compound & symmetry & case & theory & remark & B0 [GPa] \\
\hline
HfZnCu₂S₄ & Pmn2₁ & - & PET-OMat-S+D3(BJ) (machine-learned potential) & - & 81 \\
Ga₁₃P₂ & R3̄m & - & PET-MAD-S 1.6 (machine-learned potential) & - & 52 \\
Co8Fe4AlSi3 & Pm-3m & - & SevenNet-0 (machine-learned potential) & - & 217 \\
YbCsBr₃ & Pm3̄m & - & WC & - & 26 \\
Cu₂Rh & Cmcm & keeping the NiCu₂ lattice & MACE-MPA-0 (machine-learned potential) & - & 310 \\
CdHgMg₂Se₄ & P3 & - & PET-OMat-S+D3(BJ) (machine-learned potential) & - & 49 \\
RaP₂O₆ & P3̄1m & - & GGA-PBEsol & - & 143 \\
ZnCd₃SeTe₃ & P3m1 & - & Stillinger-Weber (force field) & - & 48 \\
rock-salt zinc polonide & - & - & r²SCAN & - & 54 \\
PuSi₃ & Pm3̄m & - & r²SCAN & not the ground state; doubtful & 98 \\
AlGa₄P₅ & I4̄m2 & - & GFN1-xTB (tight binding) & - & 69 \\
Zr₄AsP₃ & Pm3̄m & - & r²SCAN & - & 138 \\
BiCu₂Ca₂Sb & P4̄m2 & - & DFT-LDA & - & 69 \\
HgCd₂MgS₄ & P3m1 & keeping the MgCd₂HgSe₄ lattice & r²SCAN & - & 32 \\
InSiO₃ & P3̄1m & keeping the InGeO₃ lattice & GGA-PBEsol & - & 85 \\
dicobalt boride & P6₃/mmc & - & MACE-MPA-0 (machine-learned potential) & - & 215 \\